[r2SCAN+rVV10] Bi2Ir (P21/c, #14): Ir 5d electron count per atom (filled states) = 8.2, iridium 5d band centre (filled states only, Fermi level at zero) = -2.79 eV, Bi 6s electron count per atom (filled states) = 1.8, bismuth 6s band centre (filled states only, Fermi level at zero) = -11.24 eV, Bi 6p electron count per atom (filled states) = 3.1, bismuth 6p band centre (filled states only, Fermi level at zero) = -3.29 eV
[r²SCAN] Ni6MnV (P4/mmm, #123): net spin moment = 0.65 μ_B/atom